Simulation summary

We ran DFT (PBEsol) on Pd3NaAsP5 [P2_1/c] and found that its total magnetic moment per atom is 0.00 μB per atom.